Q: What does r2SCAN on r2SCAN+rVV10 geometries give for the reaction Si-N + NH3 → Si-NH2 + H-N of one molecule with one Si-N bond in silicon-rich amorphous SiN:H containing 13 at.% hydrogen (modeled as Si52N56H16) (at one 1.78 Å bond picked as typical, with the attacked Si bonded to 3 N and 1 Si, and the leaving N to 3 Si at angles of 116° and 122° to the bond) (remark: not checked against measurements; the glass is a bond-switching model)?
A: The energy of the molecular precursor state relative to the gas-phase molecule plus the empty glass is -0.36 eV.

Task: estimate the r2SCAN+rVV10 result for the reaction P-O + HF → P-F + H-O of one molecule with one P-O bond in PSG with a 1:8 P:Si atomic ratio (modeled as Si32P4O74) (for one 1.58 Å P–O bond chosen for its low-energy transition state, attacked P coordinated by 4 O, leaving O by 2 P, P–O–P angle 132°) (remark: not checked against measurements; the glass is a bond-switching model; other bonds change too; the molecule is no longer intact at the start).
Answer: energy of the molecular precursor state relative to the gas-phase molecule plus the empty glass -0.42 eV